Simulation summary

At the DFT-r2SCAN level, V_Ga near the SiO₂/Al₀.₂₅Ga₀.₇₅N interface on the polar faces of Al₀.₂₅Ga₀.₇₅N (IF 1, metal-face (0001) Al₀.₂₅Ga₀.₇₅N against SiO₂, depth 5.8 Å in Al₀.₂₅Ga₀.₇₅N, NN: 4 N) (remark: one site in one model; one charge is only metastable; the defect moves or rebonds away from this site; a broken-symmetry spin state; the same calculation in HSE06 missed its lab check) shows a +2/+1 CTL relative to the Al₀.₂₅Ga₀.₇₅N VBM of -0.22 eV. According to TASK, Se at the site of a nitrogen dangling bond with two Si neighbours and one Al neighbour, near a Si₃N₄–polar Al₀.₂₅Ga₀.₇₅N interface (1.1 Å into amorphous Si₃N₄ from interface 1 (metal-polar Al₀.₂₅Ga₀.₇₅N(0001)/Si₃N₄)) (remark: one site in one model; one charge is only metastable; the glass itself may hold the carrier; involves a charge at which the stack's own anions bond to each other; the defect moves or rebonds away from this site; the carrier is trapped on other atoms nearby; the same calculation in HSE06 missed its lab check) has a +2/+1 CTL relative to the Al₀.₂₅Ga₀.₇₅N VBM of 0.04 eV.